| formula | functional | remark | reaction energy (each species adsorbed separately) [eV] |
|---|---|---|---|
| decomposition of surface-bound SiH to H* and Si* on Si-terminated Mo3Si (110) | r2SCAN+rVV10//rev-vdW-DF2 | not checked against measurements | 0.04 |
| elementary step cyclo[CCHCHCHCH]* + O* -> cyclo[CCCHCHCH]* + OH* on the Mo(110) surface | rev-vdW-DF2 | not checked against measurements | 0.57 |